Calculated properties

Calculations on the Bi<sub>Sn</sub> defect in HfSnSi<sub>2</sub>O<sub>8</sub> (I-4m2) (1 out of 4) with LDA yield a calculated largest energy gap near the Fermi level of 2.016 eV and a calculated electronic gap between occupied and empty levels of 0.000 eV.
Calculations on ZrMoTi<sub>6</sub>S<sub>16</sub> (Immm) with PET-OMat-S (machine-learned potential) yield a mean atomic volume of 20 Å^3/atom.
Calculations on the InN (10-10) surface (6.2 Å thick layer) with GGA-PBEsol yield a surface formation energy of 1.3 J m-2.
With rSCAN, we obtain for the HfO<sub>2</sub> (101) surface (P4<sub>2</sub>/nmc) (11.7 Å thick layer) (remark: doubtful: it includes the strain energy of another functional's geometry) a surface formation energy of 1.4 J m-2.
With r2SCAN+rVV10, we obtain for a 2D sheet of TaWS<sub>2</sub>Se<sub>2</sub> (Pm) (2L) (remark: doubtful) a work function Φ of 5.7 eV.
With BLYP, we obtain for Ca<sub>2</sub>Mg<sub>2</sub>OF<sub>6</sub> (Pmmn) a calculated bandgap energy of 4.8 eV.
Calculations on the neutral H<sub>i</sub> defect in In<sub>2</sub>GaAlN<sub>4</sub> (Pm) (relative to the pure elements, supercell of 32 atoms) with GGA-PBEsol (remark: doubtful: it includes the strain energy of another functional's geometry) yield a formation enthalpy of 1.2 eV.
Calculations on the ordered WGe<sub>0.5</sub>Si<sub>1.5</sub> (110) surface (P4mm) (9.2 Å thick layer) with r²SCAN (remark: doubtful) yield a D(E) averaged from about 0.2 eV below to about 0.2 eV above E<sub>F</sub> of 0.453 states/eV per atom.
With r2SCAN+D3(BJ), we obtain for SnGeSSe<sub>3</sub> (Pm) an a of 6.089 Å, a b-axis length of 3.670 Å, a cell parameter along the c axis of 6.364 Å, a calculated density of 5.375 g/cm³, a mean nearest-neighbour (NN) spacing of 2.542 Å and a conventional-cell β of 90.76 °.
With LDA, we obtain for a 2D sheet of ZnTiAs<sub>2</sub>S<sub>8</sub> (C2) (1L) an ionization potential (IP) of 6.1 eV.
Calculations on Pt2GeSi (P21/m) with MACE-MPA-0 (machine-learned potential) yield a bulk modulus K of 171 GPa.
In experiments on MgTe (F-43m), the band gap is 3.4 eV (zincblende, direct, low temperature). With r²SCAN, we obtain for zincblende MgTe a calculated direct gap E<sub>g</sub>,dir of 3.103 eV.
With SevenNet-0 (machine-learned potential), we obtain for W<sub>2</sub>MoSiGe<sub>5</sub> (C2) a mean atomic volume of 15 Å^3/atom.
With PET-MAD-S 1.6 (machine-learned potential), we obtain for the neutral V<sub>Ga</sub> defect (next to 1 As and 3 Sb) in Ga<sub>3</sub>PAsSb (P3m1) (relative to the pure elements, supercell of 24 atoms) a formation enthalpy of 2.0 eV.
Calculations on the L12 Ni<sub>3</sub>Mn (111) surface (Pm-3m) (8.1 Å thick layer) with GGA-PBEsol yield a mean nearest-neighbour (NN) spacing of 2.446 Å, a slab thickness d between the centres of the outermost atoms of 6.204 Å and a shortest nearest-neighbor distance of 2.440 Å.
Calculations on the HgCdSeTe (11-20) surface (R3m) (9.1 Å thick layer) with Stillinger-Weber (force field) yield a surface formation energy of 0.6 J m-2.